We ran transition-state theory on rev-vdW-DF2//r2SCAN+rVV10 on tricarbonyl(2,3-dimethylbutadiene)ruthenium adsorbed on Ru(0001) slab carrying a complete H adlayer in the fcc hollows (1.01 nm² cell, gas at 10 Pa) (remark: not checked against measurements; another reaction may be faster) and found that its common logarithm of the fraction of sites occupied by the intact molecule at equilibrium at 250 °C, disregarding reactions is -8.9. When the reaction RuO4 → RuO4* (with its Ru=O added across a bond of the surface's Si, which opens) on α-cristobalite SiO2(101) with 4.9 OCH3 per nm² (1.63 nm² cell, gas at 10 Pa) is calculated with transition-state theory on r2SCAN+rVV10 (remark: this method missed its lab check on sticking probabilities; the product can fall back, so it assumes a further step that takes 1 s; the product is barely a minimum; with estimated vibrations), the log₁₀ of the net reaction rate per surface site (s⁻¹) at 150 °C, side reactions ignored is -31.0, the log₁₀ of the net reaction rate per surface site (s⁻¹) at 250 °C, side reactions ignored is -27.7, the log₁₀ of the net reaction rate per surface site (s⁻¹) at 350 °C, side reactions ignored is -25.4 and the log₁₀ of the net reaction rate per surface site (s⁻¹) at 450 °C, side reactions ignored is -23.7. We ran transition-state theory on optB88-vdW//r2SCAN+rVV10 on the reaction SiMe2(C2H4CF3)(NMe2) → C7H15F3NSi* + H* (by C-H scission, on the surface's metal atoms; SiMe2(C2H4CF3)(NMe2) = (dimethylamino)dimethyl(3,3,3-trifluoropropyl)silane) on bare TiN(100) (1.16 nm² cell, gas at 10 Pa) (remark: r2SCAN+rVV10 missed its lab check on sticking probabilities) and found that its Arrhenius activation energy of the reaction from the adsorbed state at 250 °C is 1.38 eV, its lg(k/s⁻¹) for the reaction starting from the adsorbed state, 250 °C is -1.1, its log10 of the reverse rate constant in s⁻¹ at 250 °C is 1.5 and its log10 of the reaction probability per impingement at T = 250 °C is -9.0. We ran ωB97M-V//r2SCAN+rVV10 on the reaction Si3H8 → SiH2(SiH3)* + SiH3* on a-HfO2 slab with 6.7 surface OH per nm² (1.19 nm² cell) (remark: not checked against measurements; one patch of a glass that a learned potential made; other bonds change too) and found that its reaction energy with the products still adsorbed, referenced to the separated reactants is -0.60 eV. When the reaction C5H14NSi* → CH2* + C4H12NSi* at a full inhibitor layer of (dimethylamino)trimethylsilane (bound by SiMe3(NMe2) → SiC5H14N* + ½ H2; 2.0 per nm²) on clean Cu(100) surface (1.01 nm² cell) is calculated with transition-state theory on optB88-vdW//r2SCAN+rVV10 (remark: r2SCAN+rVV10 missed its lab check on layers' densities and losses; an unconfirmed saddle; faster ways of decomposing weren't searched; the product can fall back, so it assumes a further step that takes 1 s; the products may lie far above their lowest places; with estimated vibrations), the log₁₀ of the net reaction rate per surface site (s⁻¹) at 150 °C, side reactions ignored is -13.2, the log₁₀ of the net reaction rate per surface site (s⁻¹) at 250 °C, side reactions ignored is -10.7, the log₁₀ of the net reaction rate per surface site (s⁻¹) at 350 °C, side reactions ignored is -9.0 and the log₁₀ of the net reaction rate per surface site (s⁻¹) at 450 °C, side reactions ignored is -7.7. When the reaction AlEt3 → C6H14Al* + H* (by C-H scission; AlEt3 = triethylaluminium) at a full inhibitor layer of butanethiol (bound by BuSH → C4H9S* + ½ H2; 6.1 per nm²) on clean W(110) surface (1.48 nm² cell, gas at 10 Pa) is calculated with transition-state theory on rev-vdW-DF2//r2SCAN+rVV10 (remark: not checked against measurements; from a constrained structure, not a true saddle; the final products' energy is unknown; with estimated vibrations), the log₁₀ of the net reaction rate per surface site (s⁻¹) at 150 °C, side reactions ignored is -43.8, the log₁₀ of the net reaction rate per surface site (s⁻¹) at 250 °C, side reactions ignored is -36.1 and the log₁₀ of the net reaction rate per surface site (s⁻¹) at 350 °C, side reactions ignored is -30.8. When the reaction O-H* + Ru(tmm)(CO)3 → O-Ru(CO)3(tmm·H)* (Ru(tmm)(CO)3 = tricarbonyl(trimethylenemethane)ruthenium) at a full inhibitor layer of (dimethylamino)trimethylsilane (bound by SiMe3(NMe2) + H* → SiC3H9* + C2H7N; 3.4 per nm²), less one molecule per cell, on Si(100)-(2×1) with one Si–OH and one Si–H per dimer and all Si–OH sites along the same edge of the row (1.18 nm² cell, gas at 10 Pa) is calculated with transition-state theory on HSE06-D3(BJ)//r2SCAN+rVV10 (remark: not checked against measurements; the product can fall back, so it assumes a further step that takes 1 s; with estimated vibrations), the log₁₀ of the net reaction rate per surface site (s⁻¹) at 150 °C, side reactions ignored is -17.1, the log₁₀ of the net reaction rate per surface site (s⁻¹) at 250 °C, side reactions ignored is -16.5 and the log₁₀ of the net reaction rate per surface site (s⁻¹) at 350 °C, side reactions ignored is -16.1. We ran ωB97M-V//r2SCAN+rVV10 on the reaction [C2H4S2]H* + Ru(EtCp)2 → [C2H4S2]Ru(EtCp)* + EtCpH (Ru(EtCp)2 = bis(ethylcyclopentadienyl)ruthenium) at a full inhibitor layer of 1,2-ethanedithiol (bound by ethanedithiol + NH2* → C2H5S2* + NH3; 3.4 per nm²), less one molecule per cell, on amorphous Si3N4 with 4.3 NH2 and 4.3 NH per nm² (1.16 nm² cell) (remark: not checked against measurements; its edge-sharing tetrahedra may be unusually reactive; one patch of a glass that a learned potential made; the reference layer relaxed to a lower form; the slab has a lower form) and found that its reaction energy with the products still adsorbed, referenced to the separated reactants is -0.09 eV and its ΔEr for non-interacting reactants going to non-interacting products is 1.99 eV. We ran transition-state theory on optB88-vdW//r2SCAN+rVV10 on the reaction [C5H7O2]* + Ru(tmm)(CO)3 → [C5H7O2]Ru(tmm)(CO)2* + CO (Ru(tmm)(CO)3 = tricarbonyl(trimethylenemethane)ruthenium) at a full inhibitor layer of acetylacetone (enol) (bound by Hacac + OH* → C5H7O2* + H2O; 2.5 per nm²), less one molecule per cell, on disordered RuO2 layer on Ru(0001), with 3.8 OH per nm² (a model of ruthenium's native oxide) (1.57 nm² cell, gas at 10 Pa) (remark: not checked against measurements; a structure isn't fully relaxed; an upper limit; from a constrained structure, not a true saddle; its electronic state is in doubt; one patch of a glass that a learned potential made; the true top may be higher; with estimated vibrations) and found that its lg(k/s⁻¹) for the reaction starting from the adsorbed state, 250 °C is -12.8. We ran r2SCAN+rVV10 on the reaction MoO2(acac)* + H2 → (MoO2(acac)·H2)* (with its H-H bond parted) on amorphous MoO3 with 4.1 OH per nm² (a model of molybdenum's native oxide), carrying the product of O-H* + MoO2(acac)2 → O-MoO2(acac)* + Hacac (1.46 nm² cell) (remark: not checked against measurements; from a constrained structure, not a true saddle; one patch of a glass that a learned potential made; the precursor's own reaction is doubtful) and found that its transition-state energy relative to the adsorbed state is 1.85 eV and its ETS relative to the separated reactants is 1.77 eV. When the reaction [C4H9S]* + Si(OH)(OtBu)3 → OH* + [C4H9S]Si(OtBu)3 (Si(OH)(OtBu)3 = tris(tert-butoxy)(hydroxy)silane) at a full inhibitor layer of butanethiol (bound by BuSH → C4H9S* + ½ H2; 5.9 per nm²), less one molecule per cell, on bare Mo(110) (1.54 nm² cell, gas at 10 Pa) is calculated with transition-state theory on r2SCAN+rVV10 (remark: not checked against measurements; a surface atom is drawn up, over an unknown barrier; from a constrained structure, not a true saddle; with estimated vibrations), the log10(A / s⁻¹) for the reaction from the adsorbed state at 250 °C is 12.2 and the lg(k/s⁻¹) for the reaction starting from the adsorbed state, 250 °C is -62.3. We ran transition-state theory on rev-vdW-DF2//r2SCAN+rVV10 on the reaction [C4H9S]* + Hf(NMe2)4 → NMe2* + [C4H9S]Hf(NMe2)3 (Hf(NMe2)4 = tetrakis(dimethylamido)hafnium) at a full inhibitor layer of butanethiol (bound by BuSH → C4H9S* + ½ H2; 6.5 per nm²) on bare NiAl(110) surface (0.92 nm² cell, gas at 10 Pa) (remark: not checked against measurements; a higher saddle may lie on the way; a surface atom is drawn up, over an unknown barrier; an inhibitor lifts off the surface, over an unknown barrier; from a constrained structure, not a true saddle; includes a rearrangement of the surface; the products lie above the transition state; the top may be a constrained point on the way into the layer; with estimated vibrations) and found that its log10 of the reverse rate constant in s⁻¹ at 250 °C is 11.7 and its log10 of the reaction probability per impingement at T = 250 °C is -26.1. When Mo(CO)6 adsorbed on a full inhibitor layer of trimethoxy(phenyl)silane (bound by SiPh(OMe)3 + H* → SiC8H11O2* + CH4O; 1.8 per nm²) on a-Al2O3 slab with 7.2 surface OH per nm² (1.11 nm² cell) is calculated with transition-state theory on r2SCAN+rVV10 (remark: not checked against measurements; one patch of a glass that a learned potential made; the slab has a lower form; with estimated vibrations), the Arrhenius activation energy Ea,des for desorption of the intact molecule, T = 250 °C is 0.50 eV, the log10 of the prefactor of molecular desorption in s⁻¹ at 250 °C is 16.4, the log10 of the rate constant for non-dissociative desorption in s⁻¹ at 150 °C is 10.5, the log10 of the rate constant for non-dissociative desorption in s⁻¹ at 250 °C is 11.6 and the log10 of the rate constant for non-dissociative desorption in s⁻¹ at 350 °C is 12.4. When HfCl4 adsorbed on OH/H2O-terminated GaN(0001), with OH on 3/4 and H2O on 1/4 of the topmost Ga atoms (1.05 nm² cell, gas at 10 Pa) is calculated with transition-state theory on rev-vdW-DF2//r2SCAN+rVV10 (remark: not checked against measurements; includes a surface proton's move; the polar slab has an unscreened field; the slab has a lower form), the common logarithm of the fraction of sites occupied by the intact molecule at equilibrium at 250 °C, disregarding reactions is -0.1. When aniline adsorbed on clean CoSi2(111) terminated by a Si-Co-Si trilayer (1.10 nm² cell) is calculated with optB88-vdW//r2SCAN+rVV10 (remark: not checked against measurements), the molecular adsorption energy (negative if bound) is -1.08 eV. We ran optB88-vdW//r2SCAN+rVV10 on the reaction [C6H5N]H* + MoO2Cl2 → [C6H5N]MoOCl2(OH)* at a full inhibitor layer of aniline (bound by aniline + OH* → C6H6N* + H2O; 3.6 per nm²) on wz-CoO(0001) with 5.7 bridging OH nm⁻², as a model of the native oxide on cobalt (1.40 nm² cell) (remark: not checked against measurements; other bonds change too; this method nearly closes the oxide's gap) and found that its reaction energy with the products still adsorbed, referenced to the separated reactants is -1.23 eV. When the reaction Ge-H* + SiH3Cl → Ge-SiH3* + HCl on Si0.5Ge0.5(100)(2×1) at 1 ML H coverage (one H on each dimer atom) (1.22 nm² cell, gas at 10 Pa) is calculated with transition-state theory on optB88-vdW//r2SCAN+rVV10 (remark: r2SCAN+rVV10 missed its lab check on sticking probabilities; one random arrangement of the alloy; with estimated vibrations), the lg(k/s⁻¹) for the reaction starting from the adsorbed state, 250 °C is -1.9.